Computed values

bare (010) surface of NiSi (space group Pnma, b < a and b < c), surface Si atom (bonded to 4 Ni and Si, and to Cl of the adsorbate; 0.1 Å above the adsorbate-free surface's top heavy atom) beside reacted SiMe2Cl2 (split into C2H6ClSi (on Ni and Si) and Cl (on Si)), surface coverage 0.89 nm⁻² | PBEsol ΔSCF on r2SCAN+rVV10 geometries (remark: its lab check passed, but had no case like this; the thin slab distorts; the surface is metastable, as it has a lower form; other products may be lower) | Si 2p3/2 XPS peak position on a Fermi-referenced binding-energy scale calibrated with one measured line 100.03 eV | ΔBE(Si 2p3/2) vs. the substrate peak 0.27 eV
La dopant on the Hf site at the 180° (100) domain wall in orthorhombic Pca2_1 HfO2, with the tetragonal pattern reversed and the polar layers in register, charge -1, defect at (0, 0, 0) of the non-polar parent's cell, one defect per 51 Å² of wall, wall moving with oxygen crossing the cation plane | r2SCAN+rVV10 (remark: not checked against measurements; uncorrected for its images' field, which can attract the wall) | barrier to the wall stepping through the defect in the more favourable direction 0.032 eV | harder-direction activation barrier for a domain-wall step across the defect 0.319 eV | highest overall energy barrier for domain-wall motion past the defect in the easier direction 0.543 eV | overall barrier to wall passage through the defect, higher-barrier direction 0.599 eV